Computed values

r2SCAN molecular dynamics predicts that one impact of a neutral 25 eV O atom on bare Cu(111) (incident along the normal, on a line that passes 0.71 Å from Cu at the top and 1.90 Å from Cu at the top, slab at 0 K, depths below the host's highest atom, negative above it) (remark: the total energy wasn't well conserved; one trajectory, not a mean) has a kinetic energy carried by the projectile 20.6 fs into the trajectory of 12.14 eV, a kinetic energy carried by the projectile 26 fs into the trajectory of 12.35 eV, a kinetic energy carried by the projectile 30.9 fs into the trajectory of 13.87 eV, a kinetic energy carried by the projectile 36 fs into the trajectory of 12.24 eV, a kinetic energy carried by the projectile 46.4 fs into the trajectory of 11.17 eV and a kinetic energy carried by the projectile 51.9 fs into the trajectory of 10.01 eV. r2SCAN+rVV10 predicts that the removal of one surface atom as SiH4(g) on initially adsorbate-free p(2×2) buckled-dimer Si0.5Ge0.5(100), bearing 8.2 adsorbed H atoms per nm² (1.23 nm² supercell) (remark: not checked against measurements; a rebuilt layer, which a real surface needn't reach; an upper bound; one random arrangement of the alloy) has a ΔE_removal at the most favorable site found, with any ligands drawn from the surface of 4.00 eV. DFT-r2SCAN predicts that an O atom (bonded to 2 In and 2 Zn; 2.88 Å from the defect) at an O vacancy with one H 4.2 Å away (charge -1; as H on metal; the missing O was bonded to 2 In and 2 Zn; the metals nearest to the vacant site are In at 1.6 Å, Zn at 2.0 Å, Zn at 2.5 Å, In at 3.1 Å and Zn at 3.3 Å) in amorphous In-Zn-O with In:Zn = 1:2 (remark: not checked against measurements; a learned potential made the glass; it may ionize in a larger cell; metals trap two of the electrons, and in HSE06 such forms are almost never as stable as charge +1; without the cell's charged background, about 0.2 eV higher per unit of positive charge; with the core hole its sign may differ) has an initial-state oxygen 1s core-electron binding energy minus its mean value in the film without defects of 0.25 eV and an initial-state ΔBE(O 1s) vs. the same atom without the defect of 0.08 eV. r2SCAN ΔSCF on r2SCAN+rVV10 geometries gives a C atom (bonded to 2 F and C, and to Ta of the surface; C-F 1.38 to 1.42 Å, C-C 1.53 Å, C-surface Ta 2.27 Å) of intact adsorbed hexafluorobutadiene on distorted form of the adsorbate-free c-TaN(100) surface (areal coverage of 0.65 per square nanometer) (remark: its lab check passed, but had no case like this; the thin slab distorts; the surface is metastable, as it has a lower form; the slab is probably too thin, so it may be 0.4 eV off; at best metastable, as a reacted form is lower) an EB(C 1s) (EF = 0, calibrated to one experimental line) of 288.25 eV.